Computed values

- CrRu4Ga3 [I4/mmm]: DFT (r2SCAN) unscreened free-electron (Drude) plasma energy 4.86 eV, smallest eigenvalue of the unscreened plasma frequency tensor 4.19 eV, first (lowest) plasmon energy 19.88 eV, absorptance averaged over the solar spectrum in the opaque limit 43 %, daylight transmission at 10 nm thickness 23 %, spectral width of the indefinite-permittivity range 0.00 eV
- Au1 Li2 Mg6 [P3̄m1]: DFT (r2SCAN) unscreened free-electron (Drude) plasma energy 6.41 eV, smallest eigenvalue of the unscreened plasma frequency tensor 6.12 eV, first (lowest) plasmon energy 10.35 eV, −Re(ε)/Im(ε) at a wavelength of 633 nm 1.1, absorptance averaged over the solar spectrum in the opaque limit 24 %, daylight transmission at 10 nm thickness 21 %